Simulation summary

| crystal | symmetry | functional | result |
|---|---|---|---|
| La2Rh4GeAs3 | P-4m2, No. 115 | r²SCAN | crystallographic density D_x 8.83 g/cm^3 |
| Na2TlUCl6 | R3, No. 146 | r2SCAN+U | conduction-band effective mass 3.40 mₑ |